Simulation summary

formula; symmetry; functional; remark; ΔE_mix vs. P4/mmm ScPt2Ag and P4/mmm ScCo2Ag [meV/atom]
Sc2Co3PtAg2; Fmmm, orthorhombic; r2SCAN; doubtful: the cell and its end members may not have kept one structure; 13.44